1. Zr3Fe (C2/m), (001) surface, ending in Zr over Zr and Fe: DFT (r2SCAN) moment within spheres of topmost atoms (Fe) 1.47 μB
2. NiPt$_{2}$ (I4/mmm, no. 139), (101) surface plane, terminated by a half-occupied layer of Ni, with Pt beneath: DFT (r2SCAN) moment within spheres of topmost atoms (Ni) 1.17 μB, moment within spheres of topmost atoms (Pt) 0.36 μB
3. MgV$_{2}$O$_{4}$ (I4$_{1}$/a, no. 88), (110) surface plane, terminated by a half-occupied layer of Mg, with V$_{2}$O$_{4}$, pattern: 2 of 2 that end so beneath: r2SCAN+U moment within spheres of topmost atoms (V) 1.45 μB
4. CuCo(PO$_{4}$)$_{2}$ (P2$_{1}$/m, no. 11), (10$\bar{1}$) surface plane, terminated by 3 O, with Co beneath: DFT (r2SCAN) moment within spheres of topmost atoms (Co) 2.82 μB
5. Ti3Te4 (C2/m), (20-1) surface, ending in Te over Te and Ti: r2SCAN+rVV10 moment within spheres of topmost atoms (Ti) 0.63 μB
6. Co$_{5}$Ir (C2/m, no. 12), (310) surface plane, Co$_{5}$Ir-terminated, with Co$_{5}$Ir beneath: DFT (r2SCAN) moment within spheres of topmost atoms (Co) 2.12 μB, moment within spheres of topmost atoms (Ir) 0.82 μB
7. MnCo (Pm-3m), (111) surface, ending in half a plane of Co over Mn: DFT (r2SCAN) moment within spheres of topmost atoms (Co) 1.78 μB, moment within spheres of topmost atoms (Mn) 3.63 μB
8. CaCu$_{2}$O$_{3}$ (Pmmn, no. 59), (001) surface plane, Ca-terminated, with O beneath: DFT (r2SCAN) (remark: The ionisation energy lies outside the usual range, so it may be wrong) moment within spheres of topmost atoms (Cu) 0.48 μB
9. CaCo2P2 (I4/mmm), (001) surface, ending in half a plane of Ca over P: DFT (r2SCAN) moment within spheres of topmost atoms (Co) 0.70 μB
10. ZrCr$_{2}$ (I4$_{1}$/amd, no. 141), (001) surface plane, terminated by a half-occupied layer of Cr, with Zr beneath: DFT (r2SCAN) moment within spheres of topmost atoms (Cr) 3.34 μB
11. AgCrHfS4 (Imma), (101) surface, ending in half a plane of Cr over Ag: DFT (r2SCAN) moment within spheres of topmost atoms (Cr) 2.78 μB
12. fcc Fe (Fm$\bar{3}$m, no. 225), (100) surface plane, Fe-terminated, with Fe beneath: DFT (r2SCAN) moment within spheres of topmost atoms (Fe) 3.11 μB